First-principles data

1. H_fcc/Ru(0001) at θ_H = 1, C atom (in a molecule with no bond to the surface; bonded to 2 H, N and C; one of 2 alike) of intact adsorbed SiMe3(NEt2), adsorbate coverage of 0.99 per nm²: PBEsol ΔSCF on r²SCAN+rVV10 geometries (remark: its lab check passed, but had no case like this; at best metastable, as a reacted form is lower) BE(C 1s) relative to the Fermi edge with single-line experimental calibration 284.81 eV